bare monoclinic ZrO2(-111), reaction Zr(CF3COO)2* + CF3COOH(g) → Zr(CF3COO)3* + H* (on O) at a top Zr atom (originally bonded to 6 O), 1.33 nm² cell
functional: HSE06-D3(BJ)//r2SCAN+rVV10
remark: not checked against measurements; a state may be metastable
ΔE_rxn for the ligand-uptake step: -1.85 eV

breaking of the Si-Ge bond in a cluster model of SiGe, SiH2(GeH3)-GeH3, by HF with H3O⁺ participation in the aqueous phase, 3 further explicit waters, etchant at 1 mol/L, its parts already together, an alternative to the lowest path found, associative path
functional: LC-ωPBE-D3(BJ)/SMD//B3LYP-D4
remark: this method missed its lab check; rough, as a constrained structure stands in for a saddle; ωB97M-V's barriers for Ge and SiGe are far above those from measured etch rates
largest free energy barrier at 25 °C measured from the reactants or any preceding minimum: 146.9 kJ/mol

BN (F-43m, No. 216), Si_{B}-H_{i} associate, charge 0, C3v symmetry, local vibrational mode: the 2nd highest of 2, 2-fold degenerate
functional: DFT (r2SCAN)
wave number within the harmonic approximation: 1843 1/cm
harmonic vibrational frequency ω calculated with the smaller number of displacements used for comparing DFT functionals: 1845 1/cm
wavenumber ν̃ in the harmonic approximation for ²H on the defect's H site: 1368 1/cm

unsupported 6-cation-layer ZrO2 (-111) slab cleaved from the monoclinic P21/c phase, with 2 H2O taken up on each face, doped with 1 Sr for Zr and 1 O vacancy per 44 Å² cell, dopants in the outermost cation layer
functional: r2SCAN+rVV10
remark: this method missed its lab check; includes a lasting rearrangement of the host
E_seg relative to the middle of the film (negative means favorable): -2.150 eV per Sr

wurtzite AlN (P63mc), Y on Al's site next to a vacancy of Al, charge -1, spin 1, about Cs symmetry, nucleus: Al with 4 N at 1.78 to 1.92 Å, 3.14 Å from the atom with the most spin, mean of 2 alike
functional: DD-PBE0 on HSE06 geometries
remark: the isotropic part lacks core polarization
a_iso(²⁷Al): -2.99 MHz
axial part b of the aluminum-27 hyperfine interaction (A∥ = A_iso + 2b): 0.37 MHz

W at the Σ9 (114)[1-10] symmetric tilt boundary in face-centred cubic Rh, substituting for Rh, 0.82 solute atoms per nm²
functional: PBEsol + Landauer transport
remark: the same calculation in r2SCAN missed its lab check on pure metals' clean boundaries; may not be converged
solute-induced increase in specific grain boundary resistance: 0.023 fΩ m²
resistance–area product (RA): 0.442 fΩ m²
electron reflection coefficient R (mean): 51.0 %
area-normalized Landauer conductance: 1.154 ×10¹⁵ S/m²

amorphous In-Ga-Zn oxide (In:Ga:Zn = 1:4:1), O atom (bonded to 2 In and 1 Ga; 2.77 Å from the defect) at interstitial H (charge -1; as H on metal; nearest metals Ga at 1.8 Å, In at 1.9 Å, Ga at 2.2 Å, Ga at 3.2 Å and Ga at 3.3 Å)
functional: HSE06 on r2SCAN geometries
remark: such values missed their lab check; a learned potential made the glass; usually not the lowest form at this charge; includes a lasting rearrangement of the glass
C_Q (e²qQ/h) of ¹⁷O: 5.77 MHz

amorphous Ti48W12N40, melt-quenched, atoms at rest
functional: LDA + Kubo-Greenwood on PBEsol geometries
remark: the same calculation in r2SCAN missed its lab check on glasses; a learned potential made the glass
ρ_0: 213 μΩ·cm

TaN (P-62m, No. 189), In impurity, rich limits set by the pure elements or spontaneous vacancies, ignoring other compounds
functional: PBEsol on r2SCAN geometries
remark: the same calculation in r2SCAN missed its lab check; may not be converged with the cell's size; this route is in doubt
Ta-rich equilibrium activation enthalpy of diffusion via V_Ta, with its most stable site as the zero of energy: 7.83 eV
equilibrium E_a for Ta-vacancy-assisted diffusion from the ground-state site, N-rich: 5.14 eV

bilayer MoSSe along the AbA BcB → AbA CaC sliding path (bottom layer Se-Mo-S, top layer S-Mo-Se, read upward), at +2% biaxial strain, sites lettered from the bottom, anions in capitals
functional: rev-vdW-DF2
remark: not checked against measurements
lattice parameter fixed to that of the isolated monolayer at the same strain: 3.292 Å
change in the electrostatic potential discontinuity, top-side minus bottom-side vacuum: 161.6 mV
half the magnitude of the change in 2D out-of-plane polarization on switching: 0.715 pC/m
second-order 2D elastic constant C11 of a single sheet: 108.7 N/m
second-order 2D elastic constant C12 of a single sheet: 25.1 N/m

SiBr3CH3 on the Si-terminated (110) surface of Mo5Si3
functional: detailed balance with unit sticking on optB88-vdW//rev-vdW-DF2
remark: the same calculation in rev-vdW-DF2 missed its lab check on binding energies; an adsorbed state has a lower form, perhaps behind a barrier
log10 k_des(200 °C) in s⁻¹: 11.0
log10 k_des(300 °C) in s⁻¹: 11.9
log10 k_des(400 °C) in s⁻¹: 12.6

α-cristobalite SiO2(101) with 4.9 single silanols per nm², band of the Si-O stretch of OH bonded to Si (mixed with the bend of OH bonded to Si; motion of the slab's own bonds; 8 modes per cell) at the reacting site after the step O-SiMe3* + AlCl3 → O-AlCl2* + SiMe3Cl (earlier: SiMe3(NMe2) binds at O-H and loses NMe2 as HNMe2), 1.6 nm² cell
functional: DFT (PBEsol)
remark: not checked against measurements; the product may have lower forms; rough, from few k-points
in-plane IR intensity per cell (x + y): 810 km/mol